Calculated properties

r²SCAN+rVV10 gives the (010) surface of Nb8Ge (Fmmm) (9.7 Å film) a density of states within about 0.2 eV of the Fermi level of 0.983 states/eV per atom. GGA-PBEsol gives the (111) surface of Ti3Ga (Pm-3m) (6.9 Å film) a density of states within about 0.2 eV of the Fermi level of 1.989 states/eV per atom. HISS predicts that the (100) surface of Mg3Y2Co2 (Cmmm) (3.7 Å film) has a density of states within about 0.2 eV of the Fermi level of 0.517 states/eV per atom, a spin polarisation near the Fermi level of -11.57 % and a largest spin moment on one atom of 1.763 μB. optB88-vdW predicts that a BaRh4Sn6(001) slab (I-42m) (thickness t = 4.8 Å) has a density of states within about 0.2 eV of the Fermi level of 0.598 states/eV per atom.